A surface O atom (bonded to 2 H and Al; donating an H bond to O; 0.1 Å below the adsorbate-free surface's top heavy atom) beside intact adsorbed aniline on hydroxylated α-Al2O3(0001) substrate with 5.1 × 10¹⁴ terminal and 5.1 × 10¹⁴ bridging OH groups per cm² (surface coverage 0.73 nm⁻²) was studied in HSE06 ΔSCF on r²SCAN+rVV10 geometries (remark: at best metastable, as a reacted form is lower; a bond of the surface opens), where its core-level O 1s binding energy (from the vacuum level of the adsorbate-free surface, calibrated to one measured line) equals 539.43 eV and its core-level O 1s binding-energy shift (relative to the substrate's own line) equals 2.94 eV.
Within r²SCAN ΔSCF on r²SCAN+rVV10 geometries, a surface O atom (bonded to Si, and to Fe of the adsorbate; accepting an H bond from O; 0.5 Å below the adsorbate-free surface's top heavy atom) beside the adsorbed product of the step O-Fe(C5H5)* + O3 → O-Fe(C5H5O3)* (earlier: FeCp2 binds at O-H and loses Cp as CpH) on α-cristobalite SiO2(101) surface with 4.9 single silanol groups per nm² (surface coverage 0.61 nm⁻²) (remark: its lab check passed, but had no case like this; the product may have lower forms; less sure, as electrons probably drifted into a level that the hole pulls down) is found to have a core-level O 1s binding energy (from the vacuum level of the adsorbate-free surface, calibrated to one measured line) of 536.19 eV, a core-level O 1s binding-energy shift (relative to the substrate's own line) of -1.78 eV and a final-state (screening) part of the O 1s shift (relative to the substrate's own line) of -0.76 eV.
A surface O atom (bonded to H and Zr; accepting an H bond from N; 0.4 Å above the adsorbate-free surface's top heavy atom) beside intact adsorbed BuNH2 on hydroxylated monoclinic ZrO2(-111), with 4.5 bridging OH per nm² (coverage 0.75 per nm²) was studied in r²SCAN ΔSCF on r²SCAN+rVV10 geometries (remark: its lab check passed, but had no case like this; a bond of the surface opens), where its core-level O 1s binding energy (from the vacuum level of the adsorbate-free surface, calibrated to one measured line) equals 535.56 eV, its core-level O 1s binding-energy shift (relative to the substrate's own line) equals 0.90 eV, its initial-state part of the O 1s shift (relative to the substrate's own line) equals -0.16 eV and its final-state (screening) part of the O 1s shift (relative to the substrate's own line) equals 1.06 eV.
A surface O atom (bonded to 2 Zn, and to Sn of the adsorbate; 0.2 Å above the adsorbate-free surface's top heavy atom) beside the adsorbed product of the step O-H* + SnMe(NMe2)3 → O-SnMe(NMe2)2* + HNMe2 on (0001)-oriented wurtzite-phase ZnO, surface-hydroxylated to 5.6 bridging OH groups/nm² (surface coverage 0.92 nm⁻²) was studied in HSE06 ΔSCF on r²SCAN+rVV10 geometries (remark: its lab check passed, but had no case like this; the slab has an unscreened polarization field; the slab's own field lowers the top's lines by roughly 0.2 eV against the substrate's; the product may have lower forms), where its core-level O 1s binding energy (from the vacuum level of the adsorbate-free surface, calibrated to one measured line) equals 532.24 eV and its core-level O 1s binding-energy shift (relative to the substrate's own line) equals -0.88 eV.
A surface O atom (bonded to 2 Hf, and to Mo of the adsorbate; accepting an H bond from O; 0.4 Å below the adsorbate-free surface's top heavy atom) beside intact adsorbed MoO2Cl2 on aminated (001) surface of monoclinic HfO2 with 3.8 bridging NH2 and 3.8 bridging OH groups per nm² (surface coverage 0.95 nm⁻²) was studied in PBEsol ΔSCF on r²SCAN+rVV10 geometries (remark: its lab check passed, but had no case like this; the surface is metastable, as it has a lower form), where its core-level O 1s binding energy (from the vacuum level of the adsorbate-free surface, calibrated to one measured line) equals 535.44 eV and its core-level O 1s binding-energy shift (relative to the substrate's own line) equals 0.62 eV.
A surface O atom (bonded to 5 La; 3.3 Å below the adsorbate-free surface's top heavy atom) beside reacted HCOOH (split into CHO2 (on La) and H (on O)) on hydroxylated hexagonal La2O3(0001), with 10.0 OH per nm² (coverage 0.83 per nm²) was studied in PBEsol ΔSCF on r²SCAN+rVV10 geometries (remark: its lab check passed, but had no case like this; one of several forms of this termination; the surface is metastable, as it has a lower form; other products may be lower; a little less sure, as it converged slowly), where its core-level O 1s binding energy (from the vacuum level of the adsorbate-free surface, calibrated to one measured line) equals 532.05 eV.
A surface O atom (bonded to 2 Ti, and to Cl of the adsorbate; 0.1 Å above the adsorbate-free surface's top heavy atom) beside reacted ClF3 (split into ClF2 (on O) and F (on Ti)) on bare (101) surface of anatase TiO2 (surface coverage 0.86 nm⁻²) was studied in HSE06 ΔSCF on r²SCAN+rVV10 geometries (remark: its lab check passed, but had no case like this; other products may be lower), where its core-level O 1s binding energy (from the vacuum level of the adsorbate-free surface, calibrated to one measured line) equals 536.53 eV and its core-level O 1s binding-energy shift (relative to the substrate's own line) equals 0.89 eV.
Within PBEsol ΔSCF on r²SCAN+rVV10 geometries, an O atom (bonded to H and C, and to Si of the surface) of intact adsorbed MeOH on non-passivated (11-20) surface of 4H-SiC (surface coverage 0.93 nm⁻²) (remark: at best metastable, as a reacted form is lower) is found to have a core-level O 1s binding energy (from the vacuum level of the adsorbate-free surface, calibrated to one measured line) of 539.24 eV.
Within r²SCAN ΔSCF on r²SCAN+rVV10 geometries, a surface O atom (bonded to 3 In, and to Ga of the adsorbate; 0.4 Å below the adsorbate-free surface's top heavy atom) beside the adsorbed product of the step O-GaEt2* + H2O → O-GaEt(OH)* + C2H6 (earlier: GaEt3 binds at O-H and loses Et as C2H6) on hydroxylated bixbyite In2O3(111) surface with 3.4 bridging OH groups per nm² (surface coverage 0.56 nm⁻²) (remark: its lab check passed, but had no case like this; the product may have lower forms) is found to have a core-level O 1s binding energy (from the vacuum level of the adsorbate-free surface, calibrated to one measured line) of 534.36 eV, a core-level O 1s binding-energy shift (relative to the substrate's own line) of 0.49 eV, an initial-state part of the O 1s shift (relative to the substrate's own line) of 0.21 eV and a final-state (screening) part of the O 1s shift (relative to the substrate's own line) of 0.28 eV.